When a wurtzite-derived Mg$_2$N$_3$Sb(100) slab (15.4 Å slab) is calculated with HSE12, the calculated minimum direct band gap is 3.126 eV. When AtNTh (P4/nmm, No. 129) is calculated with optB86b-vdW, the calculated minimum direct band gap is 2.507 eV. When HgS$_2$SeZn$_2$ (R3m, No. 160) is calculated with HISS, the calculated minimum direct band gap is 1.401 eV. We ran rVV10 on Sn2S3Te (C2/m) (remark: doubtful: it relaxed to a cell whose proportions differ from the given one's by over 8%) and found that its calculated minimum direct band gap is 0.456 eV.